crystal, symmetry, method, remark, result
YNi2Zn3, P6/mmm, r2SCAN meta-GGA, -, crystal density 7.35 g/cm3; ΔE vs. competing phases -13 meV atom⁻¹; atomization energy per atom 3.38 eV atom⁻¹; DOS at the Fermi level 0.69 per eV per atom
ScCoGe, Pnma, HSE06 hybrid DFT, the magnetic order is undecided, "maximum magnetic moment on an individual atom 1.79 Bohr magnetons; magnetisation μ_0M 0.00 T; lowest energy among non-FM spin configurations, referenced to FM -38 meV per magnetic atom"